Simulation summary

LAK on r²SCAN geometries gives an O atom (of a hydroxyl; neighbours Zn at 2.00 Å (which has 4 O), Zn at 2.05 Å (4 O), Zn at 2.34 Å (5 O); H at 0.981 Å; 0.98 Å from the defect) at interstitial H (charge +1; as a hydroxyl; nearest metals Zn at 2.3 Å, Zn at 2.4 Å, Ga at 2.6 Å, Zn at 2.7 Å and Zn at 3.1 Å) in amorphous ternary oxide containing gallium and zinc in a mole ratio of 1 to 2 (remark: such values missed their lab check; a learned potential made the glass; includes a lasting rearrangement of the glass) a ¹⁷O quadrupole coupling constant (C_Q) of -5.13 MHz and a quadrupolar asymmetry of 0.10.

HSE06 on r²SCAN geometries predicts that an O atom (bonded to 1 In and 2 Ga; 2.86 Å from the defect) at interstitial H (charge -1; as a hydroxyl; nearest metals Ga at 2.4 Å, Ga at 2.5 Å, In at 2.6 Å, Ga at 2.8 Å and In at 3.2 Å) in amorphous indium gallium zinc oxide with an atomic ratio of In:Ga:Zn = 2:3:1 (remark: such values missed their lab check; a learned potential made the glass; the structure isn't a minimum in HSE06; metals trap two of the electrons, and in HSE06 such forms are almost never as stable as charge +1) has a ¹⁷O quadrupole coupling constant (C_Q) of 4.37 MHz.